First-principles data

- Si (elemental silicon) (Fd3̄m, #227), interstitial cobalt atom at an extrinsic-type stacking fault lying in the (111) plane, in the q = +1 charge state: DFT (r2SCAN) magnetic moment of Co (on the lowest site in or beside the fault) 1.62 μB, magnetic moment of Co (far from the fault) 1.61 μB